{"compound": "Cl/RuAl(110) with 12.0 Cl atoms nm⁻² adsorbed on the originally clean surface", "system": "1.00 nm² cell", "method": "rev-vdW-DF2//r2SCAN+rVV10", "remark": "a rebuilt layer, which a real surface needn't reach; r2SCAN+rVV10 missed its lab check on level shifts; r2SCAN+rVV10's magnetism here may be an artefact", "E_vac − EF [eV]": 6.72, "work function change relative to the unmodified surface [eV]": 1.79}